interstitial O near the interface of SiO2 on Si(111) (0.7 Å into the Si from interface 2, bonded to 2 Si at charge 0, bonded to 2 Si at charge -2) was studied in HSE (remark: one site in one model; shallow levels aren't counted; the defect moves or rebonds away from this site), where its stable defect charge state q from VBM to CBM of Si equals 0.00 e. an O vacancy with added N near the interface of HfO2/SiO2 on Si(001) (0.1 Å into the amorphous SiO2 from interface 1, the upper (001) face of Si against SiO2) was studied in TASK (remark: one site in one model; shallow levels aren't counted), where its stable defect charge state q from VBM to CBM of Si equals -1 e. Within HSE, a regular Si-Si bond with added NH near the interface of Si4O5N2 on Si(001) (z = 0.1 Å into amorphous Si4O5N2, with z = 0 at interface 2) (remark: one site in one model; shallow levels aren't counted; a lower structure may be missing; the passivant doesn't stay bonded at the defect; the defect moves or rebonds away from this site) is found to have a stable defect charge state q from VBM to CBM of Si of 0.00 e. interstitial H near the Si(111)/Si3N4 interface (amorphous Si3N4 layer, 0.6 Å away from interface 1, bonded to 1 nitrogen when the charge is +1 and to 1 silicon when it is -1) was studied in HSE (remark: one site in one model; shallow levels aren't counted; its depth differs with its charge), where its stable defect charge state q from VBM to CBM of Si equals 1 e. Si on Al's site near the interface of Al2O3 on Si(001) (depth 1.6 Å in a-Al2O3 from interface 2, the lower face of Si(001), with 4 O nearest neighbours) was studied in HISS (remark: one site in one model; shallow levels aren't counted), where its stable defect charge state q from VBM to CBM of Si equals 1 e. Within r²SCAN, a Si dangling bond (backed by three Si) with added OH near the Si2N2O/Si(001) interface (1.0 Å deep in Si, measured from interface 2) (remark: one site in one model; shallow levels aren't counted; a lower structure may be missing; its depth differs with its charge) is found to have a stable defect charge state q from VBM to CBM of Si of 0.00 e.